Formula; Symmetry; System; Method; Remark; Result; experiment
F on O's site in amorphous In-Ga-Zn oxide (In:Ga:Zn = 1:1:2); -; at an O site originally bonded to In at 2.04 Å, Zn at 2.07 Å, Zn at 2.10 Å, In at 2.17 Å; DD-PBE0; "a learned potential made the glass; not checked against measurements; one site in one model"; trap depth E_c − E_t (−/+) 0.27 eV; -
InGaZnO4; P2/m; Ag on Ga's site, Ga and Zn ordered in rows, charge +1, spin 1/2, about Cs symmetry, nucleus: O with 2 Zn at 1.99 to 2.00 Å, 1 Ga at 2.14 Å and 1 Ag at 2.25 Å, with the most spin; DD-PBE0 on HSE06 geometries; -; "isotropic hyperfine parameter a for ¹⁷O -44.1 MHz; uniaxial hyperfine constant b of the oxygen-17 nucleus (A∥ = a + 2b) -98.1 MHz; quadrupolar coupling constant χ of oxygen-17 -12.2 MHz; atomic spin population (Voronoi partitioning) 0.629 electrons"; -
Ta; Im-3m; (310) surface, unreconstructed, vicinal to (110); DFT (PBEsol); not checked against measurements; WF 3.92 eV; Ta (Im-3m): work function = 4.19 eV (thermionic)
am-Al₂O₃ with a surface OH concentration of 7.2 per nm²; -; "C atom (bonded to 3 H and N; C-N 1.46 Å) of intact adsorbed Mo(NMe2)4, coverage 0.90 per nm²"; r2SCAN on r2SCAN+rVV10 geometries; "one small patch, and a learned potential made the glass; the surface is metastable, as it has a lower form; at best metastable, as a reacted form is lower"; "C Bader charge (ground state) 0.28 e; net Bader charge of the core-ionized carbon atom, core-hole charge included -0.81 e; increase in the adsorbate's Bader electron population with the core hole (an overestimate of the charge transfer) 0.08"; -
non-crystalline In–Ga–Zn oxide with [In]:[Ga]:[Zn] = 4:2:3; -; "O atom (bonded to 1 In, 1 Ga and 1 Zn; 3.85 Å from the defect) at interstitial H (charge -1; as a hydroxyl; nearest metals Zn at 2.5 Å, In at 2.5 Å, In at 2.5 Å, In at 2.7 Å and Zn at 2.9 Å)"; r2SCAN meta-GGA; "not checked against measurements; a learned potential made the glass; it may ionize in a larger cell; metals trap two of the electrons, and in HSE06 such forms are almost never as stable as charge +1; without the cell's charged background, about 0.2 eV higher per unit of positive charge; with the core hole its sign may differ"; "initial-state contribution to the O 1s binding energy shift from the average over O atoms in the defect-free film -0.16 eV; initial-state O 1s core-level binding energy shift relative to the same atom in the defect-free structure 0.11 eV"; -
non-crystalline In–Ga–Zn oxide with [In]:[Ga]:[Zn] = 1:3:6; -; "Zn atom (bonded to 4 O; 3.50 Å from the defect) at interstitial H (charge -1; as H on metal; nearest metals Zn at 1.6 Å, Zn at 1.7 Å, Zn at 2.7 Å, Zn at 3.0 Å and Zn at 3.0 Å)"; r2SCAN meta-GGA; "not checked against measurements; a learned potential made the glass; usually not the lowest form at this charge; without the cell's charged background, about 0.2 eV higher per unit of positive charge; with the core hole its sign may differ"; "initial-state contribution to the Zn 1s binding energy shift from the average over Zn atoms in the defect-free film 0.28 eV; initial-state Zn 1s core-level binding energy shift relative to the same atom in the defect-free structure 0.17 eV"; -
clean Mo(110) compared with amorphous SiO₂ with an OH density of 4.1 nm⁻²; -; "initial uptake of HfCl4 after the inhibitor acetylacetone (enol) (100 Pa; a layer with a one-molecule gap in each cell wherever it stays), precursor at 10 Pa"; transition-state theory on optB88-vdW//r2SCAN+rVV10 (no better than guessing on published processes); "r2SCAN+rVV10 missed its lab check on sticking probabilities; first steps on ideal surfaces, not a film's selectivity; one patch of a glass that a learned potential made; the limits are for a further step that takes 1 s or no time; the slab has a lower form; this approach missed its lab check on selectivity; uptake on Mo(110) may be too low"; "lower bound on log10(r_uptake on Mo(110) / r_uptake on SiO₂) at 150 °C -1.6; lower bound on log10(r_uptake on Mo(110) / r_uptake on SiO₂) at 250 °C -4.6; lower bound on log10(r_uptake on Mo(110) / r_uptake on SiO₂) at 350 °C -6.5; log10(uptake rate on Mo(110) / uptake rate on SiO₂) at 150 °C, upper limit 0.0; log10(uptake rate on Mo(110) / uptake rate on SiO₂) at 250 °C, upper limit 0.0; log10(uptake rate on Mo(110) / uptake rate on SiO₂) at 350 °C, upper limit 0.1"; -
gas-phase reaction Bi(SiMe3)Cl2 → BiCl2 + SiMe3; -; -; a collision-limit estimate on PBE0-D3(BJ); not checked against measurements; "log10 of an upper bound on the high-pressure rate constant in s⁻¹ at 200 °C -5.6; log10 of an upper bound on the high-pressure rate constant in s⁻¹ at 300 °C -1.3; log10 of an upper bound on the high-pressure rate constant in s⁻¹ at 400 °C 1.7"; -
solid In(C15H22BN6) (C15H22BN6 has SMILES Cc1cc(C)n([BH-](n2nc(C)cc2C)n2nc(C)cc2C)n1); -; molecular crystal, space group Pnma, 4 formula units per primitive cell; r2SCAN-D4//rev-vdW-DF2; the same calculation in rev-vdW-DF2 missed its lab check on differences between like compounds; "ΔE_sub (static, no vibrations) 132.6 kJ/mol; sublimation enthalpy at 298 K from the static energy with a −2RT correction 127.6 kJ/mol; D4 dispersion correction to the static sublimation energy 84.5 kJ/mol"; -
dried amorphous SiO₂ substrate with exposed, strained silicon sites and 1.4 × 10¹⁴ free OH groups per cm²; -; reacted WF6 (split into F5W (on O) and F (on Si)), coverage 0.69 per nm²; r2SCAN on r2SCAN+rVV10 geometries; "one small patch, and a learned potential made the glass; the surface is metastable, as it has a lower form; other products may be lower"; ΔVL on adsorption with respect to the adsorbate-free substrate 0.38 eV; -
amorphous phase of ZrO₂; -; reaction Zr-O + NH3 → Zr-NH2 + H-O of one molecule with one Zr-O bond, at the bond with the lowest transition state found; r2SCAN on r2SCAN+rVV10 geometries; "barely checked against measurements; a learned potential made the glass; probably about 0.2 eV too low, to judge by coupled cluster on molecules; the search is unsure in glasses with a metal; the molecule may have easier ways to react; the attacked bond doesn't fully break; includes the molecule's move from another atom, where it may react more easily"; E_a (from the molecule's lowest state next to the bond) 0.58 eV; -
electron-attachment-induced fragmentation of vapor-phase TeBr₄ into TeBr₃⁻ and neutral Br; -; -; r2SCAN-D4//ωB97X-D3(BJ); not checked against measurements; thermochemical threshold E_th(0 K) -1.74 eV; -
rutile TiO2 with 1 Al for Ti and 1 Ta for Ti in 8 formula units; -; lowest arrangement found, (001) film at 0% biaxial strain, space group Cm, the ideal rutile cell's axes a ≤ b; r2SCAN+rVV10; "not checked against measurements; undoped rutile TiO2 comes out much too soft; includes local shifts around the defects"; "average Ti polar off-centering along a 0.020 Å; average polar displacement of Ti along b 0.020 Å; average Ti polar off-centering along c 0.033 Å"; -
NH₃ adsorbate on the clean (0001) surface of titanium; -; coverage 0.84 per nm², intact; rev-vdW-DF2; "the same calculation in r2SCAN+rVV10 missed its lab check; the program warned about an electronic state"; adsorption energy, negative when adsorption is favourable -1.25 eV; -
4H-SiC (P63mc) with In on 6.25% of the C sites (3.0×10²¹ cm⁻³); -; periodic array of neutral dopants, site beside 4 Si (hexagonal), at the undoped r2SCAN lattice, a competing form, moved to the site beside 4 Si (quasi-cubic), site symmetry 3m; r2SCAN meta-GGA; not checked against measurements; "total energy relative to the favored structure with 3m site symmetry 0.18 eV; ⟨d_NN⟩ around In 2.343 Å; smallest interatomic separation between In and its nearest neighbors (NN) 2.271 Å; length of the longest bond between indium and its nearest neighbours 2.367 Å; In displacement from the substitutional site 0.00 Å"; -
Σ37 (743)[-111] symmetric tilt grain boundary in CsCl-type IrAl; -; -; DFT (PBEsol); "not checked against measurements; may depend on the cell's size"; work of separation, W_sep 3.76 J m-2; -
Cu2O(100) with 5.6 bridging OH per nm² (a model of copper's native oxide); -; reaction OH* + Hacac → acac* + H2O (Hacac = acetylacetone (enol)), 1.43 nm² cell, gas at 10 Pa; transition-state theory on rev-vdW-DF2//r2SCAN+rVV10; this method missed its lab check on sticking probabilities; "lg(r_net / s⁻¹) per site, competing pathways excluded, T = 150 °C -2.4; lg(r_net / s⁻¹) per site, competing pathways excluded, T = 250 °C -2.1; lg(r_net / s⁻¹) per site, competing pathways excluded, T = 350 °C -1.8; lg(r_net / s⁻¹) per site, competing pathways excluded, T = 450 °C -1.6"; -
reaction Ru(CH2CHCHCH2)(CO)3(g) + 11/2 O2(g) → Ru(s) + 4 CO2(g) + 3 CO(g) + 3 H2O(g); -; -; RPBE//rev-vdW-DF2; this method missed its lab check, putting depositions too far uphill; "ΔE_rxn (electronic) -20.52 eV; Gibbs free energy of reaction at 200 °C and 1 bar partial pressure of each gas -22.76 eV; Gibbs free energy of reaction at 300 °C and 1 bar partial pressure of each gas -23.23 eV; Gibbs free energy of reaction at 400 °C and 1 bar partial pressure of each gas -23.69 eV"; -
a 4-layer stack of BN in Ab Bc Ab Ba stacking; -; sites lettered from the bottom, anions in capitals; optB86b-vdW; not checked against measurements; "VB edge position relative to E_vac on the upper side -6.009 eV; CBM energy referenced to the top-surface vacuum level -1.694 eV"; -
Mg,O-codoped wurtzite AlN with 4.17% of the cation sites occupied by Mg and 4.17% of the anion sites by O; -; stress-free, one quasi-random Al46Mg2N46O2 cell, single domain; r2SCAN+rVV10; this method missed its lab check; "33 component of the piezoelectric strain tensor d 5.6 pm/V; 31 component of the piezoelectric strain tensor d -2.3 pm/V; 15 component of the piezoelectric strain tensor d -2.7 pm/V; effective piezoelectric coefficient d33,f of a clamped film along c 4.27 pm/V"; -
wurtzite AlN containing 8.33 at.% boron relative to total cations; -; (0001) film at -3% biaxial strain, one quasi-random Al44B4N48 cell, lowest unconstrained path found for polarization reversal in 48 formula units; r2SCAN+rVV10; -; "volume per cation site (TS) 19.50 Å3; transition-state c/a ratio 1.720; computed energy gap (at the transition state) 4.75 eV"; -
non-crystalline In–Ga–Zn oxide with [In]:[Ga]:[Zn] = 3:1:2; -; "O atom (bonded to 2 In and 2 Zn; 3.24 Å from the defect) at an O vacancy (charge +2; the missing O was bonded to 3 In and 1 Ga; nearest metals Ga at 2.2 Å, In at 2.3 Å, In at 2.4 Å, In at 2.5 Å and Zn at 3.2 Å)"; r2SCAN meta-GGA; "such values missed their lab check; a learned potential made the glass"; "¹⁷O QCC (C_Q) 2.19 MHz; EFG tensor asymmetry 0.82"; -
HCl + GeH₂(OH)(GeH₃) reaction yielding H₂O + GeH₂Cl(GeH₃) in water; -; undissociated molecules at 1 mol/L in pure water, no explicit solvent; LC-ωPBE-D3(BJ)/SMD//B3LYP-D4; checked against only a few measurements; reaction Gibbs energy Δ_rG at 25 °C -51.6 kJ/mol; -
gas-phase reaction Cu(hfac)(vtms) → Cu(hfac) + SiMe3(vinyl); -; hfac: hexafluoroacetylacetonato, vtms: vinyltrimethylsilane; ωB97M-V//PBE0-D3(BJ); this method missed its lab check; "bond strength as the dissociation enthalpy at T = 298 K 167.4 kJ/mol; ΔG_r at 298 K and 1 bar 112 kJ/mol; ΔG_r at 500 K and 1 bar 71 kJ/mol; ΔG_r at 700 K and 1 bar 31 kJ/mol"; -